Compound & Space group & Theory & Result \\
\hline
orthorhombic Ca$_4$Ni$_3$Cu & Pmm2 & DFT (r2SCAN) & Ni 3d PDOS per atom integrated over occupied states 9.1; band center ε_3d − E$_F$ of occupied Ni states -1.55 eV; Cu 3d PDOS per atom integrated over occupied states 9.8; band center ε_3d − E$_F$ of occupied Cu states -3.17 eV \\
SmPd2Si (samarium palladium silicide) & Pnma, #62 & DFT (r2SCAN) & Sm 5d PDOS per atom integrated over occupied states 2.1; band center ε_5d − E$_F$ of occupied Sm states -2.89 eV; Pd 4d PDOS per atom integrated over occupied states 9.3; band center ε_4d − E$_F$ of occupied Pd states -3.68 eV; Si 3p PDOS per atom integrated over occupied states 3.0; band center ε_3p − E$_F$ of occupied Si states -3.47 eV \\
Nb2MoGa2 & P4/mbm & DFT (r2SCAN) & Ga 4p PDOS per atom integrated over occupied states 2.3; band center ε_4p − E$_F$ of occupied Ga states -3.24 eV \\
tetragonal La$_3$HfPd$_{12}$ & P4/mmm & DFT (r2SCAN) & La 5d PDOS per atom integrated over occupied states 2.2; band center ε_5d − E$_F$ of occupied La states -3.03 eV; La 4f PDOS per atom integrated over occupied states 0.3; band center ε_4f − E$_F$ of occupied La states -2.57 eV; Hf 5d PDOS per atom integrated over occupied states 2.7; band center ε_5d − E$_F$ of occupied Hf states -3.35 eV \\
LaRuZn4 & Cmmm & DFT (r2SCAN) & Zn 3d PDOS per atom integrated over occupied states 10; band center ε_3d − E$_F$ of occupied Zn states -7.36 eV \\
monoclinic Mg$_3$Pd$_6$Cu & P2$_1$/m & DFT (r2SCAN) & Pd 4d PDOS per atom integrated over occupied states 9.6; band center ε_4d − E$_F$ of occupied Pd states -2.76 eV; Cu 3d PDOS per atom integrated over occupied states 9.8; band center ε_3d − E$_F$ of occupied Cu states -2.11 eV \\
tetragonal Pd$_2$CuAl & P4/mmm & DFT (r2SCAN) & Pd 4d PDOS per atom integrated over occupied states 9.4; band center ε_4d − E$_F$ of occupied Pd states -3.59 eV; Cu 3d PDOS per atom integrated over occupied states 9.7; band center ε_3d − E$_F$ of occupied Cu states -2.69 eV; Al 3p PDOS per atom integrated over occupied states 2.1; band center ε_3p − E$_F$ of occupied Al states -4.40 eV \\
AuInSn & Pnma & DFT (r2SCAN) & Au 5d PDOS per atom integrated over occupied states 9.6; band center ε_5d − E$_F$ of occupied Au states -5.46 eV; In 5s PDOS per atom integrated over occupied states 1.3; band center ε_5s − E$_F$ of occupied In states -5.54 eV; In 5p PDOS per atom integrated over occupied states 2.0; band center ε_5p − E$_F$ of occupied In states -3.95 eV \\